Calculations on CuMg30VO32 (Pmmm) with r²SCAN+U yield a site-projected magnetic moment of V of 1.52 μB.

With r2SCAN, we obtain for hexagonal In4Ir2Y3 (No. 174) a V/N of 22.6 A^3/atom.